Relaxed structures from a DFT study of Al on Ge's site next to Bi on Ge's site in Ge (Fd-3m); at the measured lattice

They can include metastable forms, forms that only their symmetry keeps from distorting, and reference structures, such as a clean host or a free molecule. Many lattices were held, and may come from another functional. Learned potentials proposed many of the starting structures, and made any amorphous part.

A supercell with the defect (1 Al, 1 Bi and 214 Ge atoms), relaxed in r2SCAN:
216
Lattice="-16.9712 0.0001 0 -0.0001 16.9732 0 0 0 -16.9735" pbc="T T T"
Ge -10.608 0.707 -16.264
Ge -13.422 3.536 -16.253
Ge -7.784 3.54 -16.264
Ge -16.264 6.379 -16.253
Ge -10.607 6.367 -16.264
Ge -4.951 6.371 -16.265
Ge -13.434 9.194 -16.264
Ge -7.78 9.194 -16.264
Ge -2.122 9.193 -16.264
Ge -16.261 12.017 -16.264
Ge -10.607 12.022 -16.264
Ge -4.954 12.018 -16.262
Ge -7.784 14.848 -16.262
Ge -13.43 14.851 -16.265
Ge -16.223 0.722 -16.238
Ge -4.992 0.694 -16.224
Ge -2.107 3.577 -16.238
Ge -2.135 14.81 -16.224
Ge -14.846 4.955 -14.853
Ge -12.02 7.781 -14.852
Ge -6.365 7.783 -14.851
Ge -9.192 10.61 -14.852
Ge -3.534 10.607 -14.851
Ge -12.018 13.437 -14.851
Ge -6.364 13.438 -14.852
Ge -9.194 16.267 -14.851
Ge -12.009 2.126 -14.843
Ge -6.387 2.127 -14.829
Ge -0.706 2.123 -14.846
Ge -9.194 4.956 -14.85
Ge -3.536 4.972 -14.833
Ge -0.703 7.792 -14.843
Ge -14.844 10.608 -14.85
Ge -0.702 13.414 -14.829
Ge -14.828 16.266 -14.833
Ge -3.533 16.269 -14.838
Ge -13.422 0.709 -13.425
Ge -7.792 0.706 -13.424
Ge -2.119 0.71 -13.427
Ge -16.261 3.54 -13.435
Ge -10.604 3.54 -13.431
Ge -4.952 3.54 -13.432
Ge -13.435 6.366 -13.435
Ge -7.779 6.367 -13.437
Ge -2.12 6.378 -13.425
Ge -16.26 9.197 -13.431
Ge -10.608 9.194 -13.436
Ge -4.952 9.194 -13.436
Ge -13.434 12.022 -13.437
Ge -7.78 12.022 -13.436
Ge -2.123 12.01 -13.424
Ge -16.261 14.85 -13.432
Ge -10.607 14.85 -13.436
Ge -4.954 14.848 -13.432
Ge -14.846 2.124 -12.022
Ge -9.196 2.126 -12.02
Ge -3.536 2.127 -12.019
Ge -12.021 4.954 -12.022
Ge -6.366 4.956 -12.022
Ge -0.705 4.955 -12.021
Ge -14.846 7.78 -12.022
Ge -9.193 7.781 -12.023
Ge -3.537 7.788 -12.018
Ge -12.02 10.609 -12.023
Ge -6.364 10.61 -12.024
Ge -0.703 10.605 -12.02
Ge -14.845 13.436 -12.022
Ge -9.192 13.438 -12.024
Ge -3.535 13.437 -12.022
Ge -12.014 16.265 -12.018
Ge -6.365 16.268 -12.022
Ge -0.702 16.266 -12.019
Ge -16.262 0.709 -10.606
Ge -10.602 0.708 -10.613
Ge -4.952 0.707 -10.608
Ge -13.436 3.539 -10.606
Ge -7.785 3.54 -10.612
Ge -2.12 3.539 -10.606
Ge -16.261 6.365 -10.606
Ge -10.609 6.366 -10.607
Ge -4.952 6.367 -10.609
Ge -13.435 9.192 -10.607
Ge -7.78 9.194 -10.608
Ge -2.121 9.199 -10.613
Ge -16.26 12.016 -10.612
Ge -10.608 12.022 -10.608
Ge -4.952 12.021 -10.609
Ge -13.434 14.85 -10.609
Ge -7.78 14.85 -10.609
Ge -2.122 14.85 -10.608
Ge -12.008 2.124 -9.207
Ge -6.373 2.126 -9.206
Ge -0.702 2.127 -9.194
Ge -14.852 4.949 -9.19
Ge -9.194 4.954 -9.194
Ge -3.536 4.957 -9.197
Ge -12.022 7.779 -9.194
Ge -6.364 7.781 -9.195
Ge -0.705 7.793 -9.207
Ge -14.846 10.608 -9.194
Ge -9.193 10.609 -9.196
Ge -3.537 10.604 -9.202
Ge -12.02 13.437 -9.195
Ge -6.365 13.437 -9.198
Ge -0.703 13.429 -9.207
Ge -14.844 16.267 -9.197
Ge -9.197 16.265 -9.202
Ge -3.532 16.27 -9.196
Ge -13.414 0.71 -7.802
Ge -7.791 0.709 -7.793
Ge -2.119 0.71 -7.781
Ge -16.265 3.536 -7.769
Ge -10.61 3.539 -7.78
Ge -4.963 3.536 -7.793
Ge -13.437 6.363 -7.778
Ge -7.781 6.366 -7.781
Ge -2.119 6.387 -7.802
Ge -16.261 9.192 -7.78
Ge -10.609 9.192 -7.78
Ge -4.952 9.194 -7.782
Ge -13.435 12.021 -7.781
Ge -7.779 12.022 -7.782
Ge -2.12 12.011 -7.793
Ge -16.264 14.839 -7.793
Ge -10.607 14.85 -7.782
Ge -4.951 14.851 -7.786
Ge -14.825 2.103 -6.39
Ge -9.194 2.124 -6.369
Ge -3.538 2.141 -6.385
Ge -12.026 4.949 -6.363
Ge -6.363 4.955 -6.369
Ge -0.726 4.975 -6.39
Ge -14.852 7.775 -6.363
Ge -9.194 7.78 -6.369
Ge -3.536 7.782 -6.371
Ge -12.021 10.608 -6.369
Ge -6.366 10.608 -6.371
Ge -0.705 10.607 -6.369
Ge -14.846 13.438 -6.369
Ge -9.194 13.436 -6.371
Ge -3.536 13.419 -6.387
Ge -12.018 16.267 -6.371
Ge -6.383 16.266 -6.387
Ge -0.688 16.264 -6.385
Ge -16.229 0.682 -4.986
Ge -10.61 0.709 -4.953
Ge -4.979 0.722 -4.991
Ge -7.781 3.54 -4.954
Ge -2.147 3.572 -4.986
Ge -10.609 6.365 -4.954
Ge -4.963 6.379 -4.95
Ge -13.436 9.192 -4.954
Ge -7.785 9.197 -4.954
Ge -2.12 9.191 -4.953
Ge -16.261 12.02 -4.954
Ge -10.604 12.016 -4.954
Ge -4.952 12.017 -4.954
Ge -13.422 14.839 -4.951
Ge -7.785 14.85 -4.954
Ge -2.108 14.823 -4.991
Ge -13.447 3.535 -4.95
Ge -16.265 6.354 -4.95
Al -0.537 2.292 -3.706
Ge -3.538 4.971 -3.555
Ge -3.659 16.144 -3.643
Ge -14.829 16.264 -3.555
Ge -12.021 2.127 -3.541
Ge -6.37 2.123 -3.537
Ge -14.825 4.976 -3.517
Ge -9.194 4.955 -3.538
Ge -12.008 7.793 -3.538
Ge -6.373 7.792 -3.54
Ge -0.702 7.779 -3.541
Ge -14.846 10.607 -3.538
Ge -9.196 10.605 -3.541
Ge -3.536 10.605 -3.541
Ge -12.009 13.429 -3.54
Ge -6.387 13.414 -3.541
Ge -0.706 13.432 -3.537
Ge -9.196 16.266 -3.541
Bi -2.084 0.745 -2.158
Ge -13.435 0.71 -2.124
Ge -7.789 0.71 -2.124
Ge -10.61 3.539 -2.123
Ge -16.228 3.572 -2.096
Ge -4.979 3.577 -2.136
Ge -13.414 6.387 -2.125
Ge -7.791 6.378 -2.123
Ge -2.119 6.366 -2.124
Ge -16.261 9.191 -2.123
Ge -10.602 9.199 -2.122
Ge -4.952 9.193 -2.121
Ge -13.422 12.011 -2.123
Ge -7.792 12.01 -2.121
Ge -2.119 12.012 -2.124
Ge -16.223 14.823 -2.136
Ge -4.992 14.81 -2.108
Ge -10.608 14.85 -2.121
Ge -14.83 2.141 -0.704
Ge -9.196 2.127 -0.707
Ge -12.018 4.957 -0.707
Ge -6.383 4.972 -0.707
Ge -0.688 4.971 -0.705
Ge -14.844 7.783 -0.707
Ge -9.197 7.788 -0.706
Ge -3.532 7.781 -0.71
Ge -12.013 10.604 -0.706
Ge -6.365 10.607 -0.708
Ge -0.702 10.605 -0.707
Ge -14.828 13.419 -0.707
Ge -9.194 13.437 -0.708
Ge -3.533 13.423 -0.71
Ge -12.02 16.27 -0.711
Ge -6.379 16.269 -0.71
Ge -3.659 2.229 -0.584
Ge -0.6 16.143 -0.584
